{"compound": "C on Si's site near the interface of nitrided SiO2 on 4H-SiC(11-20)", "system": "6.8 Å into the 4H-SiC from interface 2, at a site bonded to 4 C", "method": "TASK", "remark": "one site in one model; shallow levels aren't counted", "stable charge across the gap of 4H-SiC [e]": 0.00}